Compound; System; Method; Remark; Incorporation energy relative to the isolated gas species (negative if bound) [eV]
a-La2Si2O7; one H2O molecule, min.-energy site, 1 cell, d(center–nearest atom) = 1.77 Å in pristine glass, min. contact d(H···O) = 1.46 Å; rev-vdW-DF2 on r²SCAN+rVV10 geometries; "not checked against measurements; a learned potential made the glass; bonds of the glass change; for the intact gas, which may also react with the glass; the energy may include a settling of the glass; a lower site may be missing"; -0.70